La2 O6 W1 (I-42m), under biaxial strain of -2% in the (001) plane by PBEsol → calculated bandgap 3.98 eV